DFT results

trigonal RbTaAs2O8 (space group P-3m1, No. 164)
functional: DFT-HSE06
total magnetic moment per atom: 0.00 μB/atom

tetragonal BeLi4P2 (space group P-4m2, No. 115)
functional: DFT-r2SCAN
electron band mass: 0.61 m₀

orthorhombic NbNaK2O4 (space group Amm2, No. 38)
functional: DFT-r2SCAN
total magnetic moment per atom: 0.00 μB/atom

rhombohedral Sn2MgSrO6 (space group R3, No. 146)
functional: DFT-r2SCAN
cell volume per atom: 12.7 A^3/atom

rhombohedral Pt2Li5P2 (space group R-3m, No. 166), wavelength: 633, thickness: 10
functional: r2SCAN, from the optical spectrum
free-carrier plasma energy: 4.68 eV

triclinic Re2MoSe4 (space group P-1, No. 2)
functional: DFT-HSE06
theoretical energy gap: 1.71 eV

rhombohedral SnPd4Mg2Si (space group R-3m, No. 166)
functional: DFT-r2SCAN
formation energy with respect to competing phases: 46 meV/atom
Fermi-level density of states: 0.36 per eV per atom

rhombohedral AlScBi2O6 (space group R3, No. 146)
functional: r2SCAN, of the electrons alone, at long wavelengths
refractive index: 2.345
optical anisotropy Δn: 0.063

anti-Ruddlesden-Popper Sr4Sb2O
functional: DFT-r2SCAN
D_calc: 4.72 g cm⁻³
formation energy with respect to competing phases: -72 meV/atom
E_coh: 3.98 eV/atom

cubic V3Sc2K3O12 (space group Ia-3d, No. 230)
functional: DFT-HSE06
theoretical minimum direct band gap: 4.82 eV

orthorhombic BaGeN2 (space group Cmce, No. 64)
functional: DFT-r2SCAN
D_calc: 5.96 g cm⁻³
formation energy with respect to competing phases: -87 meV/atom
E_coh: 4.56 eV/atom

Rb4Hg3Sn3F18 (space group P-3)
functional: r2SCAN+rVV10
total magnetic moment per atom: 0.00 μB/atom

PoTe (space group Fm-3m)
functional: r2SCAN+rVV10
heat of formation: 0.02 eV/atom

rhombohedral YCaS2 (space group R-3m, No. 166)
functional: r2SCAN+rVV10
energy width ΔE of the transparent range above the lowest plasmon resonance: 1.70 eV
spectral width of the hyperbolic region: 0.00 eV
CIE 1976 a,b chroma: 64
CIELAB lightness: 55
red–green coordinate a*: 41
CIE b*: 50

Tl2Te2Br (space group Amm2)
functional: r2SCAN+rVV10, from the optical spectrum
free-carrier plasma energy: 5.27 eV

KY2InTe4 (space group R-3m)
functional: r2SCAN+rVV10, averaged at 300 K
average hole effective mass: 0.43 m₀

ZrTiN2 (space group P4/mmm)
functional: DFT-PBEsol
total magnetic moment per atom: 0.00 μB/atom

monoclinic Ta2InTbO8 (space group P2, No. 3)
functional: DFT-r2SCAN
heat of formation: -3.08 eV/atom

monoclinic Sr3Li4Ge2N6 (space group C2/m, No. 12)
functional: DFT-r2SCAN
heat of formation: -0.73 eV/atom

orthorhombic Cr2SeS2 (space group Immm, No. 71)
functional: r2SCAN+rVV10
theoretical minimum direct band gap: 0.69 eV

LiNbO3-type SnMgO3
functional: a calculation of effective masses (r2SCAN on HSE06's structure, without spin-orbit coupling)
mh* along the lightest direction: 2.87 m₀
largest principal effective mass of holes: 3.02 m₀
separation ΔE between the top valence band and the next lower band at the hole band edge: 0.20 eV
minimum CB to CB+1 separation ΔE_min around the CBM: 3.91 eV
minimum splitting between the top two valence bands near the VBM: 0.00 eV

orthorhombic GaNaI4 (space group Pmn21, No. 31)
functional: r2SCAN+rVV10
modulus of elasticity in shear: 4.6 GPa
Young modulus: 12 GPa

orthorhombic RuMoSi (space group Pnma, No. 62)
functional: DFT-r2SCAN
r.m.s. velocity on the Fermi surface: 2.36 10⁵ m/s

rhombohedral Bi2Se3 (space group R-3m)
functional: r2SCAN+D4
D_calc: 7.41 g cm⁻³
formation energy with respect to competing phases: -73 meV/atom
experiment: density = 7.51 g/cm³ (tetradymite)